{"formula": "the reaction AlH(N(CH3)3)* → AlH* + N(CH3)3* on Al/Co-terminated CoAl(110)", "xc": "harmonic transition-state theory on RPBE//rev-vdW-DF2", "remark": "further bonds break past the saddle", "log10 of the forward rate coefficient in s⁻¹ at 200 °C": 3.0, "log10 of the forward rate coefficient in s⁻¹ at 300 °C": 5.1, "log10 of the forward rate coefficient in s⁻¹ at 400 °C": 6.5, "log10 of the reverse rate constant in s⁻¹ at 300 °C, per site at unit coverages": 10.5}
{"formula": "Si22C22O33H66 model of organosilicate glass (SiCOH) with a methyl-to-silicon ratio of 1", "case": "one HCl molecule, one amorphous cell, at the diffusion path's bottleneck, nearest atom 1.44 Å from its center in the gas-free matrix, minimum penetrant–matrix distance H–O 1.96 Å", "xc": "transition-state theory on r²SCAN+rVV10", "remark": "not checked against measurements; the glass is a bond-switching model; a lower path may be missing; the top is approximate, as no saddle converged; uncertain by an order of magnitude or more; a real film may be far more permeable", "log₁₀[P/(mol m⁻¹ s⁻¹ Pa⁻¹)] (that cell, dilute gas, 200 °C)": -15.8, "log₁₀[P/(mol m⁻¹ s⁻¹ Pa⁻¹)] (that cell, dilute gas, 400 °C)": -15.5}
{"formula": "clean Cu(100) single-crystal surface", "case": "ordered monolayer of the thiol C11H24OS (R-SH → RS* + ½ H2, R = 11-hydroxyundecyl), 3.94 molecules per square nanometre, with 1 in the computational cell", "xc": "rev-vdW-DF2", "remark": "not checked against measurements; without the metal adatoms that real thiolates bind", "average reaction energy per adsorbate (uncoated surface and gas as reference, negative = favourable) [eV]": -2.40, "reaction energy per unit area relative to the uncoated surface and gas-phase molecules (negative = favorable) [eV/nm²]": -9.5}
{"formula": "dissociative ionization of gaseous Bi(NH2) by electron impact yielding Bi⁺ + NH2 + 2 e⁻", "xc": "CCSD(T)//ωB97X-D3(BJ)", "remark": "not checked against measurements; an atom's spin-orbit lowering may be too small", "reaction threshold energy from thermochemistry at 0 K [eV]": 9.23}
{"formula": "hafnium mononitride", "sg": "Fm-3m, No. 225", "case": "oxygen interstitial defect (O_i), p(O2) = 1 bar, compound formation neglected", "xc": "r²SCAN+rVV10 on rescaled r²SCAN geometries", "remark": "not checked against measurements; beyond the dilute limit, so only a formal value", "base-10 logarithm of the solid solubility of oxygen at 100 °C in atoms per matrix atom": 6.0, "base-10 logarithm of the solid solubility of oxygen at 400 °C in atoms per matrix atom": 1.0, "base-10 logarithm of the solid solubility of oxygen at 800 °C in atoms per matrix atom": -1.2}
{"formula": "diffusion of subsurface F toward the Mo(110) surface", "case": "1.8 F atoms/nm², from its most stable site 2.15 to 4.3 Å deep to that on the surface", "xc": "BEEF-vdW + harmonic transition-state theory on rescaled rev-vdW-DF2 geometries and vibrations", "remark": "not checked against measurements", "base-10 logarithm of the rate constant in s⁻¹ at 200 °C": 4.3, "base-10 logarithm of the rate constant in s⁻¹ at 300 °C": 5.8, "base-10 logarithm of the rate constant in s⁻¹ at 400 °C": 6.9}
{"formula": "polar orthorhombic ZrO2 (space group Pca2_1) with 3.12% of the cations replaced by In and 3.12% by Nb", "case": "zero stress, single Zr30InNbO64 SQS, single domain, axis 1 ∥ long axis, axis 3 ∥ P (fluorite reference)", "xc": "r²SCAN+rVV10", "remark": "not checked against measurements", "elastic constant C11 [GPa]": 364, "elastic constant C22 [GPa]": 383, "elastic constant C33 [GPa]": 370, "elastic constant C23 [GPa]": 125, "elastic constant C13 [GPa]": 106, "elastic constant C12 [GPa]": 141}
{"formula": "fcc iridium", "case": "rhenium–vacancy pair (v_Ir–Re_Ir), at the global minimum of its migration energy profile", "xc": "RPBE", "remark": "a rival form or path lies close; the same calculation in PBEsol missed its lab check", "V_rel [Å³]": -5.3}
{"formula": "a-InGaZnO (In:Ga:Zn = 2:2:1)", "case": "O atom (bonded to 3 In and 1 Ga at 1.84 to 2.27 Å), defect-free, melt-quenched sample 8", "xc": "r²SCAN", "remark": "such values missed their lab check; a learned potential made the glass", "oxygen-17 quadrupolar coupling C_Q [MHz]": -2.65, "ηQ": 0.34}
{"formula": "wurtzite GaN with Zn on 12.5% of the cation sites and Ti on 12.5% of the cation sites", "case": "stress-free, one quasi-random Ga36Zn6Ti6N48 cell", "xc": "HSE06 on r²SCAN+rVV10 geometries", "remark": "this method missed its lab check", "computed band gap (counting any defect levels) [eV]": 2.39}
{"formula": "the gas-phase dissociative ionization e⁻ + FeCpH(CO) → FeCpH + CO⁺ + 2 e⁻", "xc": "ωB97M-V//ωB97X-D3(BJ)", "remark": "not checked against measurements", "reaction threshold energy from thermochemistry at 0 K [eV]": 14.91}
{"formula": "step with initial state cyclo[C(CC)CCC(CH3)(O)CHCH]* and final state CH3C(O)CHCHC(CC)CC* on Ru (10-11)", "xc": "rev-vdW-DF2", "remark": "this method missed its lab check", "reaction barrier measured from the adsorbed reactant [eV]": 0.82}
{"formula": "an interstitial O2 molecule in amorphous In-Ga-Zn oxide (In:Ga:Zn = 1:3:6)", "case": "at a site beside a void where it rests at charge 0 as a triplet O2 molecule, with O bonded to no metal, and O bonded to no metal", "xc": "HISS", "remark": "a learned potential made the glass; not checked against measurements, and a related check on crystals missed; one site in one model; includes a lasting rearrangement of the glass", "(0/2−) thermodynamic transition level below the conduction band edge [eV]": 1.82, "(−/2−) thermodynamic transition level below the conduction band edge [eV]": 2.12}
{"formula": "clean (110)-oriented RuAl surface", "case": "Cl atom (in ClIn; bonded to In, and to Ru of the surface) of reacted InCl3 (split into ClIn (on Ru) and 2 × Cl (on Al and Ru)), 1.00 nm⁻² coverage", "xc": "r²SCAN+rVV10", "remark": "other products may be lower", "internuclear distance of the chlorine-indium bond [angstrom]": 2.56, "adsorbate–surface Cl–Ru bond length [angstrom]": 2.45, "height h above the top non-H atom of the adsorbate-free slab [angstrom]": 2.5}
{"formula": "tantalum mononitride", "sg": "P-6m2, No. 187", "case": "randomly distributed substitutional Si on Ta sites, 11.8 defects per 100 lattice sites, i.e. 24% of the Ta sublattice", "xc": "r²SCAN on PBEsol geometries", "remark": "many defects may have changed form on relaxing", "Fermi-level DOS per atom [states/(eV atom)]": 0.17}
{"formula": "anatase TiO2 (110) (bulk I41/amd, free-standing slab, 18 cation layers)", "case": "clean slab", "xc": "PBEsol on r²SCAN+rVV10 geometries", "remark": "not checked against measurements", "surface energy per unit area (mean of both faces) [J/m2]": 1.20, "absolute vacuum-level difference between the two surfaces [eV]": 0.00}
{"formula": "gas-phase ion-pair formation e⁻ + Ti(tBu)Cl3 → Ti(tBu)Cl2⁺ + Cl⁻ + e⁻", "xc": "PBE0-D3(BJ)//ωB97X-D3(BJ)", "remark": "not checked against measurements", "reaction threshold energy from thermochemistry at 0 K [eV]": 7.78}
{"formula": "CH3-terminated Si(111) (one CH3 per surface Si atom)", "case": "band of the Si-C stretch of CH3 bonded to Si (mixed with the motion of the slab's own bonds; 9 modes per cell), A_cell = 1.2 nm²", "xc": "PBEsol", "average length of the bonds undergoing the stretching vibration [angstrom]": 1.907}
{"formula": "a-Ga-Zn-O (cation ratio Ga:Zn = 1:1)", "case": "O atom (bonded to 1 Ga and 3 Zn; 3.49 Å from the defect) at interstitial H (charge +1; as a hydroxyl; nearest metals Ga at 2.4 Å, Ga at 2.5 Å, Ga at 2.5 Å, Zn at 2.6 Å and Zn at 2.7 Å)", "xc": "r²SCAN", "remark": "not checked against measurements; a learned potential made the glass; without the cell's charged background, about 0.2 eV higher per unit of positive charge; with the core hole its sign may differ", "O 1s binding energy shift without final-state effects, relative to the O average in the defect-free film [eV]": 0.71, "O 1s BE shift (initial state only, same atom, defective minus pristine) [eV]": 0.19}
{"formula": "gas-phase reaction MoO2Br2 + SiF(OSiH3)3 → MoO2BrF + SiBr(OSiH3)3", "case": "second reactant: a molecular model of a fluoride; surface modeled: silica", "xc": "transition-state theory with Eckart tunneling on ωB97M-V//ωB97X-D3(BJ)", "remark": "not checked against measurements", "log₁₀ reaction probability per collision (100 °C, high-pressure limit)": -22.3, "log₁₀ reaction probability per collision (200 °C, high-pressure limit)": -19.1, "log₁₀ reaction probability per collision (300 °C, high-pressure limit)": -17.0, "log₁₀ reaction probability per collision (400 °C, high-pressure limit)": -15.5}
{"formula": "freestanding (100)-oriented tetragonal Hf0.5Zr0.5O2 (P42/nmc) thin film with a thickness of 4 cation layers", "case": "bare slab with cations ordered in alternating Hf and Zr planes, Miller indices for a 3.6 × 3.6 × 5.2 Å cell", "xc": "r²SCAN+rVV10", "remark": "not checked against measurements; the film left that phase as it relaxed, and what it became depends on the search", "effective coordination number in cation layer 1 from the surface, averaged over both faces": 5.6, "effective coordination number in cation layer 2 from the surface, averaged over both faces": 6.45}
{"formula": "Sc-doped wurtzite AlN with Sc on 4.17% of cation sites", "case": "fully relaxed, one Al46Sc2N48 SQS, lowest unconstrained polarization switching pathway found for 48 f.u.", "xc": "r²SCAN+rVV10", "remark": "not checked against measurements", "polarization reversal barrier [meV per formula unit]": 87.6}
{"formula": "BaSnO3 in its perovskite form", "case": "(111) film at 0% biaxial strain, space group Pm-3m, pseudocubic axes a ≤ b ≤ c", "xc": "PBEsol on r²SCAN+rVV10 geometries", "remark": "not checked against measurements", "site-averaged aa component of the O Born effective charge tensor [e]": -2.41, "average Born dynamical charge of O along b [e]": -2.41, "average dynamical effective charge of oxygen in the c direction [e]": -2.40}
{"formula": "a-InGaZnO4 (low density, 5.24 g/cc)", "case": "In atom (bonded to 5 O at 1.99 to 2.35 Å), defect-free, melt-quenched sample 4", "xc": "r²SCAN", "remark": "such values missed their lab check, which had only other elements; a learned potential made the glass; the sign means little, as η is near 1", "¹¹⁵In NMR quadrupolar coupling parameter C_Q [MHz]": -220, "ηQ": 0.98}